Computed values

hybrid DFT (HSE06) gives the point defect S<sub>N</sub> in β-Si<sub>3</sub>N<sub>4</sub> (3-coordinate N site, mean N–Si bond length 1.74 Å, spin-only moments 1 μB (charge -2) and 0 μB (charge -3), charge -2 in a higher-lying local minimum) (remark: it has rearranged away from the named sites; one charge is never the lowest (negative U); such barriers missed their lab check, and real ones can be far lower) a classical barrier to electron trapping by the defect in charge state -2, from configuration-coordinate curves of 0.02 eV, a Marcus electron-capture barrier, q = -2 of 0.03 eV and an activation barrier for capture of a hole at charge -3, Marcus model of 1.63 eV. HISS gives the point defect Cu<sub>Si</sub> in 4H-SiC (Si_h site, net magnetic moment 2 μB when the charge is -1 and 1 μB when it is -2) (remark: from an extrapolated curve; such barriers missed their lab check, and real ones can be far lower) a classical barrier to electron trapping by the defect in charge state -1, from configuration-coordinate curves of 1.33 eV. DD-r2SCAN gives interstitial Y in diamond cubic Si (space group Fd-3m) (net spin 2 μB at charge +1 and 3 μB at charge 0) (remark: the spin is unsure; from an extrapolated curve; such barriers missed their lab check, and real ones can be far lower) a classical barrier to electron trapping by the defect in charge state +1, from configuration-coordinate curves of 0.24 eV. hybrid DFT (HSE06) gives the point defect Pd<sub>Ga</sub> in wurtzite GaN (space group P6<sub>3</sub>mc) (total magnetic moment 3 μB for q = 0 and 2 μB for q = -1) (remark: from an extrapolated curve; such barriers missed their lab check, and real ones can be far lower) a classical barrier to electron trapping by the defect in charge state 0, from configuration-coordinate curves of 0.26 eV. HISS predicts that interstitial C in monoclinic HfO2 (space group P21/c) (net spin 1 μB at charge +3 and 0 μB at charge +2, in a metastable form at charge +2) (remark: one charge is never the lowest (negative U); the host also self-traps holes; such barriers missed their lab check, and real ones can be far lower) has a hole capture barrier E<sub>b</sub> (classical, CCD, initial charge state q = +2) of 0.14 eV and an activation barrier for capture of a hole at charge +2, Marcus model of 0.12 eV. DD-r2SCAN gives the point defect V<sub>Si</sub> in quartz (SiO<sub>2</sub>) (space group P3<sub>2</sub>21) (M<sub>tot</sub> = 1 μ_B at q = -1, M<sub>tot</sub> = 0 μ_B at q = -2, metastable state at q = -1) (remark: one charge is never the lowest (negative U); such barriers missed their lab check, and real ones can be far lower) a classical barrier to electron trapping by the defect in charge state -1, from configuration-coordinate curves of 1.93 eV and a Marcus electron-capture barrier, q = -1 of 1.81 eV.